Simulation summary

Q: What does GGA-PBEsol give for RhLiSiO4 [P4122]?
A: The ΔEf is -2.00 eV atom⁻¹.

Q: What does r²SCAN give for Eu2ZrNb2O10 [I41/a]?
A: The ΔEf is -3.25 eV atom⁻¹.